r2SCAN run on Li₂PdO₃ (#12) finished: density = 5.18 g/cc, decomposition energy (negative if stable) = -82 meV atom⁻¹, cohesive energy per atom = 4.07 eV per atom
r2SCAN+rVV10 run on Cd4ZnTe5 (I-4), (211) surface finished: surface energy = 0.50 J m⁻²
r2SCAN run on CaCdO₂ (#62) finished: density = 5.61 g/cc, decomposition energy (negative if stable) = 99 meV atom⁻¹, cohesive energy per atom = 4.36 eV per atom
r2SCAN run on MnZn₂ (#141) finished: density = 7.39 g/cc, decomposition energy (negative if stable) = 20 meV atom⁻¹, cohesive energy per atom = 2.14 eV per atom, electronic density of states at the Fermi level N(E_F) = 0.54 per eV per atom
r2SCAN run on SmGaTe₂ (#166) finished: density = 6.10 g/cc, decomposition energy (negative if stable) = 96 meV atom⁻¹
r2SCAN run on Pd₃₀In₂Bi₈P (#123), spin-restricted finished: density = 12.12 g/cc, cohesive energy per atom = 3.93 eV per atom, electronic density of states at the Fermi level N(E_F) = 0.399 per eV per atom
r2SCAN run on BaAgTe₂ (#129) finished: magnetic moment = 0.00 Bohr magnetons per atom
r2SCAN+U run on Y7InCr8Te8O48 (P-1), (01-11) surface (remark: may be polar) finished: surface energy = 1.34 J m⁻²